Calculated properties

Q: What does r2SCAN+rVV10 give for Ba8Bi3PBr4 (R-3m)?
A: The number of electrons in occupied 3p states per P atom is 5.0, the mean energy of the filled phosphorus 3p states measured from the valence band edge is -0.83 eV, the number of electrons in occupied 4p states per Br atom is 5.8 and the mean energy of the filled bromine 4p states measured from the valence band edge is -4.56 eV.

Q: What does r2SCAN shifted to the HSE06 gap give for Ca(BF4)2 (C2/c)?
A: The refractive index n along [010] at λ = 589 nm is 1.29, the refractive index n along [100] at λ = 589 nm is 1.30 and the refractive index n for 589 nm light polarised normal to (001) is 1.30.
Experimentally, Ca(BF4)2 (Pbca) has a refractive index of 1.36 (single crystal, at 589 nm, middle principal value).

Q: What does r2SCAN+rVV10 give for Y6AlSb2 (P-62m)?
A: The number of electrons in occupied 4d states per Y atom is 2.1, the EF-referenced center of mass of the occupied Y 4d partial DOS is -1.86 eV, the number of electrons in occupied 3p states per Al atom is 2.5, the EF-referenced center of mass of the occupied Al 3p partial DOS is -1.65 eV, the number of electrons in occupied 5s states per Sb atom is 1.5 and the EF-referenced center of mass of the occupied Sb 5s partial DOS is -10.05 eV.

Q: What does DFT-r2SCAN give for GdWO4Cl (C2/m)?
A: The EFG tensor eigenvalue Vzz for Gd is 7.50 ×10²¹ V/m², the electric field gradient asymmetry η at the gadolinium nucleus is 0.17, the magnitude of CQ(Gd) is 230 MHz, the highest NQR transition frequency for Gd is 116 MHz, the EFG tensor eigenvalue Vzz for W is 17.5 ×10²¹ V/m² and the electric field gradient asymmetry η at the tungsten nucleus is 0.19.